Simulation summary

compound & space group & case & method & result \\
\hline
orthorhombic BiF$_2$Cl & Cmcm & (001) face, 3.6 Å thin film & HSE06 & ionisation energy 8.95 eV \\
orthorhombic Sr$_2$AgGeSi$_2$ & Fmmm & neutral antisite germanium on the silicon sublattice, supercell of 24 atoms & LDA & D(E) averaged from about 0.4 eV below to about 0.4 eV above E$_F$ 0.241 states/eV per atom \\